Computed values

Crystal & Symmetry & expt. & Method & Elastic shear modulus [GPa] & Elastic modulus [GPa] \\
\hline
RhZr$_{2}$Te$_{6}$ & R$\bar{3}$m & - & r2SCAN & 10 & 26 \\
TlAl$_{3}$(BO$_{3}$)$_{4}$ & C2/c & - & r2SCAN+rVV10 & 108 & 275 \\
MoP & P$\bar{6}$m2 & - & r2SCAN & 146 & 363 \\
Sr$_{2}$Ca$_{2}$Ni$_{13}$ & R$\bar{3}$m & - & r2SCAN & 31 & 79 \\
LuPaO4 & I41/amd & - & r2SCAN & 90 & 238 \\
ScMg$_{2}$Ni & Pmmm & - & r2SCAN & 30 & 76 \\
anti-Ruddlesden-Popper Sr$_{4}$Sb$_{2}$O & - & - & r2SCAN & 31 & 75 \\
Ca3Hf5C5O3 & P4/nmm & - & r2SCAN & 139 & 332 \\
Ni$_{13}$Cu$_{2}$Ge$_{5}$ & P4/m & - & r2SCAN & 93 & 243 \\
Li$_{8}$Zr$_{7}$N$_{12}$ & C2/m & - & r2SCAN & 121 & 289 \\
Ca$_{2}$Si$_{3}$O$_{8}$ & P2$_{1}$/c & - & r2SCAN & 36 & 88 \\
VMo7Ge6Si10 & Pmma & - & r2SCAN & 170 & 395 \\
Ba$_{4}$Mn$_{3}$Ga(P$_{2}$O$_{7}$)$_{4}$ & P1 & - & r2SCAN+U & 29 & 74 \\
VNiB$_{3}$ & Cmcm & - & r2SCAN & 186 & 460 \\
CsRh$_{28}$Te$_{4}$ & P4/mmm & - & r2SCAN & 46 & 113 \\
La$_{2}$Se$_{2}$S & Pnma & - & r2SCAN+rVV10 & 35 & 91 \\
Ta$_{4}$CN$_{3}$ & P6$_{3}$/mmc & - & PBEsol & 230 & 567 \\
MnHf$_{4}$N$_{5}$ & I4/m & - & r2SCAN & 164 & 406 \\
IrCu2Zn5 & P4/mmm & - & r2SCAN & 42 & 114 \\
ordered Cs$_{0.5}$Li$_{0.5}$Mg$_{2}$B$_{5}$F$_{20}$ & P$\bar{1}$ & - & r2SCAN & 6 & 12 \\
VSb3O6(SO4)4 & P1 & - & r2SCAN+rVV10 & 42 & 96 \\
LiSnP & P6$_{3}$mc & - & r2SCAN+rVV10 & 19 & 47 \\
Cu$_{2}$Mg$_{2}$PH$_{4}$Cl$_{7}$ & Pc & - & r2SCAN & 6 & 16 \\
Zr$_{3}$ON & R$\bar{3}$ & - & r2SCAN & 112 & 283 \\
Ba2NiPtO6 & Fm-3m & - & r2SCAN+U & 71 & 182 \\
MgAl$_{2}$O$_{4}$ & Imma & MgAl2O4 (Fd-3m): shear modulus = 107 GPa (ceramic, extrapolated to zero porosity); MgAl2O4 (spinel, Fd-3m): Young's modulus = 260 GPa (298 K) & r2SCAN & 131 & 325 \\
BiNb$_{2}$O$_{6}$ & Pnma & - & r2SCAN & 66 & 162 \\
CaSi$_{2}$O$_{5}$ & P2$_{1}$/c & - & r2SCAN+rVV10 & 52 & 128 \\
pyrochlore Y$_{2}$Mn$_{2}$O$_{7}$ & - & - & r2SCAN+U & 121 & 304 \\
PbV$_{2}$O$_{7}$ & P$\bar{3}$1c & - & r2SCAN & 21 & 50 \\
tetragonal YOCl & - & - & r2SCAN+rVV10 & 42 & 108 \\
CsSi$_{25}$As$_{3}$ & P3m1 & - & r2SCAN & 37 & 96 \\